{"compound": "amorphous InGaZnO4 of low density (4.75 g/cm³)", "system": "In atom (with a share of the trapped electrons; neighbours O at 2.04, 2.12 and 2.17 Å; nearest metal In at 2.77 Å; 2.07 Å from the defect) at an O vacancy (charge 0; the missing O was bonded to 2 In and 1 Zn; nearest metals In at 2.1 Å, In at 2.2 Å, Zn at 2.5 Å, Zn at 2.8 Å and Zn at 3.6 Å)", "method": "r2SCAN", "remark": "such values missed their lab check, which had only other elements; a learned potential made the glass", "¹¹⁵In NMR quadrupolar coupling parameter C_Q [MHz]": -307, "asymmetry ηQ of the quadrupole coupling tensor": 0.19}